Calculated properties

Task: estimate the PBEsol on HSE06 geometries result for a magnesium atom occupying a germanium lattice site (Mg_Ge) in alpha-quartz GeO2 (charge -1, spin 1/2, about C2 symmetry, nucleus: Ge with 4 O at 1.74 to 1.76 Å, 1.74 Å from the atom with the most spin, mean of 2 alike).
Answer: ⁷³Ge NQCC (eQV_zz/h) 20.6 MHz and Voronoi spin population of the atom -0.002 electrons